isolated Cu⁰–Ba⁰ atom pair, in the lowest electronic state located | scalar-relativistic r2SCAN | energy of the next electron configuration found above the lowest (1 Å apart): 0.69 eV | energy of the next electron configuration found above the lowest (1.1 Å apart): 0.50 eV | energy of the next electron configuration found above the lowest (1.2 Å apart): 0.33 eV | energy of the next electron configuration found above the lowest (1.3 Å apart): 0.23 eV | energy of the next electron configuration found above the lowest (1.4 Å apart): 0.20 eV | energy of the next electron configuration found above the lowest (1.5 Å apart): 0.24 eV
isolated Ta⁰–Re⁰ atom pair, in the lowest electronic state located | scalar-relativistic r2SCAN | energy of the next electron configuration found above the lowest (1 Å apart): 0.29 eV | energy of the next electron configuration found above the lowest (1.1 Å apart): 0.32 eV | energy of the next electron configuration found above the lowest (1.2 Å apart): 0.34 eV | energy of the next electron configuration found above the lowest (1.3 Å apart): 0.38 eV | energy of the next electron configuration found above the lowest (1.4 Å apart): 0.46 eV | energy of the next electron configuration found above the lowest (1.5 Å apart): 0.61 eV